[r²SCAN] MgPdZn2Ga [Cmcm]: reflectance at 450 nm = 66 %, reflectance at 550 nm = 68 %, reflectance at 633 nm = 63 %, reflectance at 650 nm = 63 %
[r²SCAN] orthorhombic Al3Zr2 [Fdd2]: reflectance at 450 nm = 49 %, reflectance at 550 nm = 50 %, reflectance at 633 nm = 52 %, reflectance at 650 nm = 52 %